| Formula | Space group | Case | Theory | Longitudinal modulus CL as entered in AMSET [GPa] |
|---|---|---|---|---|
| tetragonal silver aluminum telluride (AgAlTe2) | I-42d, #122 | temperature: 600, bands: hse06, carriers: electrons, doping: 19 | strained cells' stresses (r2SCAN+rVV10) | 73 |
| trigonal Cu2CaS2 | P-3m1, #164 | - | strained cells' stresses (r2SCAN+rVV10) | 138 |